When benzaldehyde adsorbed on bare Cu(111) (0.88 nm² cell) is calculated with r²SCAN+rVV10, the shortest distance from the molecule's O to the surface's Cu is 2.02 Å, the shortest distance from the molecule's C to the surface's Cu is 2.16 Å, the elongation of the molecule's most stretched O-C bond on adsorption is 6 % and the net Bader charge of the adsorbed molecule is -0.62 e. We ran rev-vdW-DF2 on an ordered monolayer of the phosphonic acid C4H11O3P (R-PO(OH)2 → RPO3* + H2, R = butyl) on clean Ru(0001) (remark: this kind of calculation missed its lab check) and found that its packing density with the lowest energy per molecule (out of 3.17, 3.97 and 4.54) is 3.97 molecules/nm². We ran DFT-r2SCAN on the Mg–vacancy pair (Mg_Al–V_Al) in cubic Al (Fm-3m) (in the energetically most favorable arrangement on its migration route) (remark: a rival form or path lies close; the same calculation in PBEsol missed its lab check) and found that its relaxation volume is 1.2 Å³. We ran PBEsol on r²SCAN geometries on the coherent (111) twin boundary in cubic ZnTe (F-43m) (rotational twin, 3% out-of-plane tensile strain, constant-stress energetics (work against the stress included)) (remark: not checked against measurements) and found that its fault energy is 7.4 mJ/m². We ran rev-vdW-DF2//r²SCAN+rVV10 on the reaction MoCl5 → MoCl4* + Cl* (dissociative adsorption) on bare HfO2(-111) in the monoclinic phase (slab model with a 1.31 nm² lateral cell) (remark: r2SCAN+rVV10 missed its lab check on barriers) and found that its activation barrier (from the adsorbed state) is 0.32 eV, its transition-state energy (relative to the separated reactants) is -2.70 eV and its reverse barrier is 0.46 eV. When the third intermediate in the aqueous cleavage of the Ge-Sn bond of GeF3-SnH3 (a cluster model of GeSn) by HF2⁻ (3 further explicit waters, etchant at 1 mol/L, associative path; at this point: with the bond broken and a new group on the center) is calculated with B3LYP-D4/C-PCM, the Ge-Sn distance (bond to the leaving group) is 4.807 Å. We ran DFT-r2SCAN on an O atom (bonded to 3 In and 1 Zn; 3.28 Å from the defect) at an O vacancy holding one H (charge +1; as H on metal; the missing O was bonded to 1 Ga and 3 Zn; nearest metals Zn at 1.8 Å, Zn at 1.9 Å, Zn at 2.6 Å, Ga at 3.0 Å and In at 3.4 Å) in glassy InGaZnO4 (remark: not checked against measurements; a learned potential made the glass; without the cell's charged background, about 0.2 eV higher per unit of positive charge; with the core hole its sign may differ) and found that its initial-state O 1s binding-energy shift (relative to its element's mean in the defect-free film) is 0.05 eV and its initial-state O 1s binding-energy shift (relative to the same atom without the defect) is 0.02 eV. When a C atom (in a molecule with no bond to the surface; bonded to 2 O and C) of intact adsorbed acetic acid on β-Si3N4(0001) with 6.0 NH2 and 6.0 NH per nm² (coverage 0.67 per nm²) is calculated with r²SCAN on r²SCAN+rVV10 geometries (remark: less sure, as electrons probably drifted into a level that the hole pulls down), the Bader charge of C (with the core hole, counting its charge) is 0.47 e and the adsorbate's gain of Bader electrons with the core hole (which overstates the charge transfer) is 0.15. When a free-standing (110) film of 8 cation layers cut from polar orthorhombic (Pca21) ZrO2 (polar axis c, with 1 NH3 taken up on each face per 37 Å² cell) is calculated with r²SCAN+rVV10 (remark: not checked against measurements), the polar displacement in the film's middle as a share of the bulk's (along the bulk's direction) is 91 %, the polar displacement of the cations relative to the anions in the film's middle (in-plane magnitude) is 0.264 Å and the polar displacement of the cations relative to the anions in the film's middle (out-of-plane magnitude) is 0.000 Å. When off-center substitutional O at the Re site in tetragonal Re2Al (I4/mmm) is calculated with DFT-r2SCAN, the relaxation volume (216-site supercell) is -0.5 Å³, the distance from the defect atom to the nearest Al atom is 2.01 Å, the displacement of the O defect atom from the center of its site is 1.35 Å and the Bader charge of the O defect atom is -1.70 e. When an N atom (in C6H18HfN3; bonded to 2 C and Hf, and to Ga of the surface) of the adsorbed product of the step Hf(NMe2)4 → Hf(NMe2)3* + NMe2* on bare GaAs (110) substrate (adsorbed at a surface density of 0.74 × 10¹⁴ per cm²) is calculated with PBEsol ΔSCF on r²SCAN+rVV10 geometries (remark: not checked against measurements; the product may have lower forms), the core-level N 1s binding-energy shift (relative to N bonded to 2 C and Hf in gaseous Hf(NMe2)4) is 0.83 eV. When the gas-phase reaction SiH2Cl2 → SiCl2 + H2 is calculated with r²SCAN+rVV10//PBE0-D3(BJ) (remark: not checked against measurements), the reaction enthalpy at 298 K is 156.6 kJ/mol. When a free-standing (010) film of 8 cation layers cut from monoclinic (P21/c) Hf0.5Zr0.5O2 (Hf and Zr in alternate planes, bare) is calculated with r²SCAN+rVV10 (remark: not checked against measurements), the mean bond length of O bound to 2 cations (at the face with the higher vacuum level) is 1.98 Å, the mean Bader charge of O bound to 2 cations (at the face with the higher vacuum level) is -1.24 e, the mean bond length of O bound to 4 cations (at the face with the higher vacuum level) is 2.22 Å and the mean Bader charge of O bound to 4 cations (at the face with the higher vacuum level) is -1.37 e. When the gas-phase ion-pair formation e⁻ + hmds → (CH3)2SiNSi(CH3)3⁺ + CH3⁻ + e⁻ (parent molecule: bis(trimethylsilyl)aminyl radical) is calculated with r²SCAN-D4//ωB97X-D3(BJ) (remark: not checked against measurements), the thermochemical threshold energy at 0 K is 9.22 eV. We ran r²SCAN+rVV10 on tetrakis(dimethylamido)hafnium adsorbed on a full inhibitor layer of aniline (bound by aniline + OH* → C6H6N* + H2O; 3.9 per nm²), less one molecule per cell, on OH-terminated amorphous Ta2O5 (4.7 OH nm⁻²) (1.27 nm² of surface per supercell) (remark: not checked against measurements; one patch of a glass that a learned potential made; the slab has a lower form) and found that its molecular adsorption energy (negative if bound) is -0.79 eV. We ran DFT-r2SCAN on diffusion of the pair of substitutional Fe and a vacancy on Ti sites in bulk rock-salt TiN (remark: not checked against measurements) and found that its migration barrier is 3.23 eV. When the reaction Si(CH3)2(N(C(CH3)(NCH3))(CH3))* → Me-amd* + Si(CH3)2* on Ni(111) (Me-amd: N,N'-dimethylacetamidinate) is calculated with optB88-vdW//rev-vdW-DF2 (remark: the same calculation in rev-vdW-DF2 missed its lab check), the activation barrier from the adsorbed reactant is 0.29 eV. When the reaction H2O(g) → OH* + H* (dissociative adsorption) at two bonded surface atoms (bare Si and bare Si) on otherwise hydrogen-terminated Si(110) surface (slab model with a 1.25 nm² lateral cell) is calculated with RPBE//r²SCAN+rVV10 (remark: r2SCAN+rVV10 missed its lab check on barriers), the activation barrier (from the adsorbed state) is 0.53 eV, the transition-state energy (relative to the separated reactants) is 0.11 eV and the reverse barrier is 2.36 eV. When a Zn atom (bonded to 3 O; to 4 O without the defect; 2.50 Å from the defect) at interstitial H (charge -1; as a hydroxyl; nearest metals Ga at 2.3 Å, Zn at 2.5 Å, Zn at 2.5 Å, Zn at 2.5 Å and Ga at 2.6 Å) in amorphous mixed oxide of indium, gallium and zinc in the atomic proportions 4:2:3 is calculated with HSE06 on r²SCAN geometries (remark: such values missed their lab check; a learned potential made the glass; it may ionize in a larger cell; metals trap two of the electrons, and in HSE06 such forms are almost never as stable as charge +1; the sign means little, as η is near 1), the quadrupole coupling C_Q of ⁶⁷Zn is -13.2 MHz. We ran harmonic transition-state theory on RPBE//rev-vdW-DF2 on dissociation of adsorbed SiICH2CHCH2 into adsorbed SiCH2CHCH2 and an adsorbed I atom on Si-terminated IrSi(011) (axes b < a < c) and found that its log10 of the forward rate constant in s⁻¹ (200 °C) is 7.9, its log10 of the forward rate constant in s⁻¹ (300 °C) is 8.8, its log10 of the forward rate constant in s⁻¹ (400 °C) is 9.4 and its log10 of the backward rate constant in s⁻¹ (300 °C, per site at unit coverages) is 5.5. When the etch step *MoO + *O → MoO2(g) (the Mo is an adatom, and takes O from the terrace) on (110) surface of molybdenum carrying 3.6 O per nm² on the terrace (periodic surface cell, 1.12 nm² in area) is calculated with rev-vdW-DF2//r²SCAN+rVV10 (remark: not checked against measurements), the reaction energy (to the adsorbed products, before desorption) is -0.18 eV. We ran ωB97M-V/SMD//B3LYP-D4 on In–N bond cleavage in InCl2(H2O)-NH2 (a cluster model of InN) by OH⁻ in aqueous solution (3 additional explicit water molecules, 1 M etchant, hydrolysis) (remark: this method missed its lab check; the metal has fewer neighbors than in many solids, so may react far more easily than its film; the metal may hold too few waters; ωB97M-V's barriers on metals are below measured ones) and found that its Gibbs energy barrier at 25 °C (largest rise from the reactants or any minimum reached first) is 41.3 kJ/mol and its log10 of the Eyring rate per bond in s⁻¹ (25 °C, 1 mol/L of etchant) is 5.6. When the gas-phase reaction WO2Br → WOBr + O is calculated with a collision-limit estimate on ωB97M-V//PBE0-D3(BJ) with Lindemann falloff (remark: not checked against measurements), the log10 of an upper bound on the rate constant in s⁻¹ (300 °C, in 100 Pa of N2) is -46.2. When the reaction Si-H* + BuSH → Si-SBu* + H2 (BuSH = butanethiol) on H-terminated 4H-SiC(0001) (one H per surface Si atom) (0.98 nm² of surface per supercell) is calculated with r²SCAN+rVV10 (remark: on the hexagonally stacked one of this polytype's two terraces), the length of the new S-Si bond in the product is 2.15 Å.